Task: estimate the Meep, on r²SCAN with the gap of HSE06 result for AlBe₈CoFeSi [R3m].
Answer: extinction ratio of the wire grid at 365 nm 54.7 dB and WGP transmittance at 365 nm 55 %

Q: What does Meep, on r²SCAN with the gap of HSE06 give for Al₈Ca₁₂Sb₁₅As [Pm]?
A: The extinction ratio of the wire grid at 365 nm is 65.2 dB and the WGP transmittance at 365 nm is 58 %.

Task: estimate the Meep, on r²SCAN+rVV10 result for W₃Ta₂Si₁₀ [I4/mmm].
Answer: extinction ratio of the wire grid at 365 nm 63.5 dB and WGP transmittance at 365 nm 57 %

Task: estimate the an index that was given by hand result for BiIr₂TaScSb [I4̄] (gap: HSE06, wavelength: 365, period: 100, width: 30, height: 150) (remark: with an index that was given by hand).
Answer: extinction ratio of the wire grid at 365 nm 65.4 dB, WGP transmittance at 365 nm 58 %, real part of the film's complex refractive index at 365 nm 3.98 and film k at 365 nm 2.42